GGA-PBEsol run on PtIn₂ intermetallic in #225 finished: a-axis length = 6.373 angstrom, mass per unit volume = 10.90 g cm⁻³, mean nearest-neighbour distance = 2.760 angstrom [expt.: a = 6.366 Å (cubic), density = 10.94 g/cm³ (damiaoite)]
PBE+D3(BJ) run on Bi2InSbTe6 in R3m, -2.4% biaxial strain in the (0001) plane finished: strain energy = 7.665 meV/atom, mean in-plane stress σ∥ (positive = tensile) = -1.633 GPa
r2SCAN meta-GGA run on ruthenium iridium oxide (RuIrO₄) in #65, -1.6% biaxial strain parallel to (010) finished: cell volume per atom = 10 Å^3/atom
MACE-MPA-0 (machine-learned potential) run on manganese cobalt oxide (MnCoO₂) in #141 finished: cell volume per atom = 11 Å^3/atom